Calculated properties

PBEsol ΔSCF on r2SCAN+rVV10 geometries gives a Si atom (bonded to 2 H and 2 N, and to 2 Ni of the surface) of intact adsorbed SiH2(NMe2)2 on pristine NiAl (110) facet (surface coverage 1.08 nm⁻²) (remark: not checked against measurements) a core-level Si 2p3/2 binding-energy shift (relative to Si bonded to 2 H and 2 N in gaseous SiH2(NMe2)2, after adding the adsorbate-free surface's work function) of -0.53 eV.
optB88-vdW on rev-vdW-DF2 geometries predicts that an ordered monolayer of the phosphonic acid C6H7O3P (R-PO(OH)2 → RPO3* + H2, R = phenyl) on clean Cu(100) (packing density 4.51 molecules/nm², 2 per supercell) (remark: not checked against measurements; noisy by about 0.05 eV) has a surface work function prior to functionalisation of 4.83 eV.
r2SCAN-D4//ωB97X-D3(BJ) predicts that the gas-phase dissociative ionization e⁻ + ZrCp(NH2)3 → Zr(NH2)3⁺ + Cp + 2 e⁻ (remark: not checked against measurements) has a thermodynamic threshold (T = 0 K) of 9.63 eV.
r2SCAN+rVV10 predicts that a ferroelectric Pca2_1 Hf0.5Zr0.5O2(001) film sandwiched between W(110) electrodes under short-circuit conditions (8 cation planes thick, ordered alloy, bcc W strained to fit the film, abrupt single-domain model, polarization counted from cubic fluorite, with 1/2 O removed and 1/2 N added for each outermost cation at its top interface, polarized toward the top interface) (remark: not checked against measurements) has a zero-field surface-normal polarization of the local structure at mid-thickness (cubic fluorite taken as P = 0) of 52.2 μC/cm2, a D at the film center of 51.5 μC/cm2, an out-of-plane strain ε_zz in the middle of the film (vs. bulk at the same in-plane lattice constants) of 0.0 % and an average out-of-plane polar off-centering of cations relative to anions in the bulk of 0.29 Å.
r2SCAN on HSE06 geometries predicts that the C-Au pair (C(Si)–Au(Si)) in diamond cubic silicon (Fd-3m, cubic) (charge -1, spin 1, about C3v symmetry, nucleus: Si with 4 Si at 2.36 Å, 6.22 Å from the atom with the most spin, mean of 3 alike) (remark: the isotropic part lacks core polarization) has a Fermi-contact hyperfine coupling a for silicon-29 of -7.93 MHz and a ²⁹Si dipolar hyperfine coupling T (A∥ = a_iso + 2T) of -1.31 MHz.
LAK on r2SCAN geometries predicts that bulk GaAs (F-43m) in which 3.12% of the gallium sites are occupied by magnesium (impurity density 6.9×10²⁰ cm⁻³) (periodic dopants in charge state q = 0, undoped lattice parameters from r2SCAN, w/o SOC) (remark: not checked against measurements) has an ε_v − ε_F for the undoped host with a jellium background at matched hole concentration of 0.221 eV.
rev-vdW-DF2 predicts that adsorbed CHCHCC on Al-terminated Al3Ta(110) has a smallest bond length between C of the adsorbate and Al of the surface of 1.96 Å, a smallest bond length between C of the adsorbate and Ta of the surface of 2.32 Å, a longest carbon-carbon bond length in the adsorbate of 1.43 Å and a longest carbon-hydrogen bond length in the adsorbate of 1.10 Å.
r2SCAN+rVV10 gives the reaction Cu* + I* + 2 CO(g) → Cu vacancy + CuI(CO)2(g) at a top Cu atom (originally bonded to 3 I) on CuI(110) (A = 1.52 nm² per surface cell) (remark: not checked against measurements; includes a rearrangement of the surface; the vacancy's form may be peculiar to r2SCAN+rVV10) an overall energy of reaction per atom etched of 0.92 eV.
HSE predicts that interstitial W in 4H-SiC (P63mc) (4H polytype, charge +1, spin 1/2, about C3v symmetry, nucleus: C with 4 Si at 1.82 to 2.05 Å and 1 W at 2.19 Å, 2.19 Å from the atom with the most spin, mean of 3 alike) has a ¹³C isotropic hyperfine parameter a_iso of 0.10 MHz, a b(¹³C) (where A∥ = a + 2b) of 5.45 MHz, a net unpaired spin inside the atomic Voronoi polyhedron of 0.066 electrons, a N_s↑ − N_s↓ in the atom's PAW sphere of 0.001 electrons and a PAW-sphere p spin population of the atom of 0.027 electrons.
rev-vdW-DF2 gives the reaction SiC* → C* + Si* on Si-terminated CoSi2(111) a breaking C-Si bond distance at the TS of 2.99 Å, an absolute value of the transition-state imaginary frequency, frozen slab of 102 cm⁻¹, a transition-state net Bader charge of the adsorbate of -1.56 e and a ZPE difference between transition state and initial state of -0.02 eV.
scalar-relativistic r2SCAN predicts that a neutral Li atom interacting with a neutral Xe atom in vacuum (positive sign corresponds to δ+ on Xe, lowest electronic state obtained) has a dipole moment at R = 0.8 Å of 1.47 D, a dipole moment at R = 0.9 Å of 2.55 D, a dipole moment at R = 1 Å of 3.11 D, a dipole moment at R = 1.1 Å of 3.32 D, a dipole moment at R = 1.2 Å of 3.48 D and a dipole moment at R = 1.3 Å of 3.66 D.
transition-state theory on ωB97M-V//r2SCAN+rVV10 predicts that TiCl4 adsorbed on non-crystalline Al2O3 with 7.2 surface OH groups per square nanometer (1.11 nm² supercell, gas pressure 10 Pa) (remark: not checked against measurements; one patch of a glass that a learned potential made; the slab has a lower form) has a log10 of the equilibrium fractional coverage by the intact molecule at 250 °C, ignoring reactions of 0.0.
transition-state theory on r2SCAN+rVV10 predicts that the ligand transfer F* + AlCl(CH3)2 → Cl* + AlF(CH3)2, which hands Cl to the added Hf atom (originally bonded to 6 F) on HfF4(100) with one added HfF4 unit (1.52 nm² cell) (remark: this method missed its lab check on barriers; a barrierless path may exist; a higher saddle may lie on the way; a lower path may exist; the products lie above the transition state) has a log10 k_ads→TS (s⁻¹) at 150 °C, adsorbed state as reactant of 8.3, a log10 k_ads→TS (s⁻¹) at 250 °C, adsorbed state as reactant of 9.1 and a log10 k_ads→TS (s⁻¹) at 350 °C, adsorbed state as reactant of 9.7.
RPBE//rev-vdW-DF2 gives the reaction Pt(MeCp)(CH3)3* → Pt(MeCp)(CH2)(CH3)2* + H* on Si-terminated PtSi(011) (axes b < a < c) a transition-state energy relative to the adsorbed reactant of 1.64 eV and an E_TS relative to the gas-phase reactant of 1.71 eV.
r²SCAN predicts that Fe substituting for Sc (Fe(Sc)) in scandium trialuminide (Pm-3m, cubic) (remark: not checked against measurements) has a dissolution energy of Fe with elemental bulk Fe and Sc as reference states of 2.49 eV.
r2SCAN+rVV10//rev-vdW-DF2 gives the surface step W(CH3)Cl5* + H* → WCl5* + CH4* on the (110) face of tungsten (remark: the same calculation in rev-vdW-DF2 missed its lab check; the path may rise further; the barrier may be far too high, as the path may not begin at the reactant's lowest pose; only an estimate, as no saddle converged) an activation energy relative to the separately adsorbed reactants of 0.24 eV.
LAK on r2SCAN geometries predicts that an H atom (of a hydroxyl; nearest O at 0.966 and 2.39 Å; its O has Zn at 1.96 Å (which has 4 O), In at 2.13 Å (5 O)) at interstitial H (charge +1; as a hydroxyl; nearest metals Zn at 2.5 Å, In at 2.7 Å, Ga at 3.2 Å, Ga at 3.4 Å and Zn at 3.5 Å) in a-InGaZnO4 (low density, 5.24 g/cc) (remark: such values missed their lab check, which had only other elements; a learned potential made the glass) has a quadrupolar coupling C_Q(²H) of 0.302 MHz and a η_Q of 0.03.
ωB97M-V/SMD//B3LYP-D4 gives the intermediate in the aqueous cleavage of the Si-O bond of Si(OH)2-O in the ring Si(OH)2O(SiH2O) (a cluster model of strained SiO2) by F⁻ (3 further explicit waters, etchant at 1 mol/L, associative path; at this point: adduct) a Si(central)–O(leaving) Wiberg index of 0.45, a net atomic charge of the silicon centre from intrinsic atomic orbitals of 1.90 e, an IAO charge on the leaving O of -1.05 e and a WBI(Si–F, new bond) of 0.51.
GGA-PBEsol gives a zb-AlN supercell whose cation sublattice is 8.33% hafnium and whose anion sublattice is 8.33% carbon (unstressed, disorder represented by a single Al44Hf4C4N44 quasirandom cell) (remark: not checked against measurements) a total energy difference with respect to the wurtzite phase of 70.8 meV per formula unit.
LAK on r2SCAN geometries gives an O atom (bonded to 2 In, 1 Ga and 1 Zn at 1.97 to 2.21 Å) in amorphous InGaZnO_x (In/Ga/Zn molar ratio 10/1/1) (sample 2, generated by quenching, no defect introduced) (remark: such values missed their lab check; a learned potential made the glass) a ¹⁷O quadrupolar coupling constant C_Q of -2.93 MHz.
GGA-PBEsol gives a single Sn atom adsorbed on graphene (remark: the same calculation in r2SCAN+rVV10 missed its lab check on barriers) an adatom migration barrier for hopping in the most favorable direction of 0.006 eV.
rev-vdW-DF2 predicts that the reaction MoI4* + SiI3* → MoI3* + SiI4* on the Si-terminated Mo3Si(110) surface (remark: this method missed its lab check; close to its periodic image, so may depend on the cell's size) has an activation energy relative to the separately adsorbed reactants of 0.91 eV.
transition-state theory on RPBE//r2SCAN+rVV10 gives the reaction SiH2Cl* + H* → SiH2* + HCl(g) (elimination from an adsorbed fragment; the group's Cl leaves with the other site's H) at neighbouring atoms of two dimers in one row (Ge-SiH2Cl and Ge-H) on otherwise H-covered Ge(001)-2×1 (2.56 nm² cell) (remark: not checked against measurements; the products lie above the transition state) a log10(k/s⁻¹) from the start of the reaction path at 300 °C of -7.1, a log10(k/s⁻¹) from the start of the reaction path at 400 °C of -4.0 and a log10(k/s⁻¹) from the start of the reaction path at 500 °C of -1.8.
ωB97M-V//ωB97X-D3(BJ) gives the gas-phase dissociative ionization e⁻ + SiCpH2 → SiCpH⁺ + H + 2 e⁻ (remark: not checked against measurements) a thermodynamic threshold (T = 0 K) of 9.46 eV.
GGA-PBEsol gives BeCu (Pm-3m, cubic) a lattice parameter a of 2.663 Å. In experiments on it, a = 2.703 Å (CsCl type (B2)).
RPBE//rev-vdW-DF2 predicts that MoOBr4 (P-1, triclinic) (remark: not checked against measurements; has imaginary modes) has a harmonic-phonon ΔH_f at 298 K relative to Mo(s), O2(g) at 1 bar and Br2(g) at 1 bar of -0.744 eV atom⁻¹.
r2SCAN with a full core hole predicts that an O atom (neighbours In at 2.13 Å (which has 5 O), In at 2.15 Å (6 O), In at 2.51 Å (6 O), In at 2.54 Å (6 O); 1.97 Å from the defect) at an O vacancy (charge +2; the missing O was bonded to 4 In; nearest metals In at 2.0 Å, In at 2.4 Å, In at 2.5 Å, In at 2.7 Å and In at 3.2 Å) in am-In2O3 (1 eV smearing, energy calibration from the experimental ZnO peak position) (remark: such values missed their lab check; a learned potential made the glass; includes a lasting rearrangement of the glass) has a X-ray absorption onset E_onset at the O K edge (0.25 Mb criterion) of 531.29 eV, an O K-edge absorption centroid position in the 528–548 eV window of 537.78 eV, an E_peak (O K-edge XAS, peak 1 of 3) of 532.9 eV, a hν at the 2nd of 3 O K-edge absorption maxima of 536.7 eV and an O K-edge XAS peak energy E_peak (3rd of 3) of 539.5 eV.
RPBE-D3//r2SCAN+rVV10 gives Si(OEt)4 adsorbed on bare monoclinic HfO2(-111) (coverage 0.76 × 10¹⁴ cm⁻², molecular state) (remark: not checked against measurements) an E_ad (negative values indicate attraction to the surface) of -2.52 eV.
transition-state theory on optB88-vdW//r2SCAN+rVV10 gives the reaction MoO2Cl2 → MoOCl2* + O* at a full inhibitor layer of butylamine (bound by BuNH2 → C4H10N* + ½ H2; 5.9 per nm²), less one molecule per cell, on clean Mo(110) (1.54 nm² supercell, gas pressure 10 Pa) (remark: not checked against measurements; from a constrained structure, not a true saddle; other bonds change too; the top may be a constrained point on the way into the layer; with estimated vibrations) a log10 of the rate constant of the reverse reaction in s⁻¹ at 400 °C of -9.9.
r2SCAN+rVV10 predicts that an isolated slab of 10 cation layers cut parallel to the (010) plane of β-Ga2O3 (space group C2/m) (both surfaces with 2 × (2 F in place of one O) per 69 Å² cell each, indexed to a 12.2 Å × 3.0 Å × 5.8 Å cell) (remark: not checked against measurements) has a surface stress f along the 5.81 Å cell axis (f > 0 for tension) of 1.15 N/m, a surface stress component perpendicular to the 5.81 Å axis (positive in tension) of 1.06 N/m and a shear surface stress abs(f_12) (axis 1 along the 5.81 Å lattice vector) of 0.61 N/m.
RPBE + dilute-defect thermodynamics predicts that a Pt-on-Al antisite (Pt(Al)) in platinum dialuminide (Fm-3m, cubic) (remark: not checked against measurements) has a low-temperature effective formation energy at exact stoichiometry of 2.39 eV.
detailed balance with unit sticking on optB88-vdW//rev-vdW-DF2 predicts that CH3CH(CH3)OH on Si-terminated C54-TiSi2(111) (remark: the same calculation in rev-vdW-DF2 missed its lab check on binding energies) has a log10 of the desorption rate constant in s⁻¹ at 200 °C of 10.3, a log10 of the desorption rate constant in s⁻¹ at 300 °C of 11.3 and a log10 of the desorption rate constant in s⁻¹ at 400 °C of 11.9.